With DFT (r2SCAN), we obtain for CsNa₂VSe₄ (I4̄2m) a formation energy per atom of -1.2 eV atom⁻¹.
Calculations on Sn₅Ge₄Si₃ (P3m1) with DFT (r2SCAN) yield a formation energy per atom of 0.1 eV atom⁻¹.
Calculations on TiPt₂S₂Se₄ (P3m1) with r2SCAN+rVV10 (remark: doubtful: it includes the strain energy of another functional's geometry) yield a formation energy per atom of -0.8 eV atom⁻¹.
Calculations on Sn2Mg2SeTe3 (R-3m) with PET-OMAD-S (machine-learned potential) yield a formation energy per atom of -0.6 eV atom⁻¹.
Calculations on CsNaTlBi (R3m) with PET-OMat-S (machine-learned potential) yield a formation energy per atom of -0.3 eV atom⁻¹.
With DFT (r2SCAN), we obtain for PtAg₃ (P6₃/mmc) (initially P63/mmc) a formation energy per atom of 0.1 eV atom⁻¹.
Calculations on TaAlCo₃Ni (R3m) with PET-OMat-S (machine-learned potential) yield a formation energy per atom of -0.3 eV atom⁻¹.
Calculations on Co₆PdNi (Pmm2) with DFT-PBEsol yield a formation energy per atom of 0.0 eV atom⁻¹.